Computed values

[HSE06] orthorhombic ReCoB [Pnma] (remark: not checked against measurements; the lattice has imaginary phonons at 295 K in one or more functionals; this method has a lower state, which isn't used): Fermi surface area summed over both spins = 20.3 Å⁻², mean Fermi velocity = 3.35 ×10⁵ m/s, density of states at the Fermi level = 0.395 states/(eV atom)
[LAK] tetragonal YPt₂Si₂ [I4/mmm] (remark: not checked against measurements; the lattice has imaginary phonons at 295 K in one or more functionals): Fermi surface area summed over both spins = 27.2 Å⁻², mean Fermi velocity = 6.22 ×10⁵ m/s, density of states at the Fermi level = 0.531 states/(eV atom)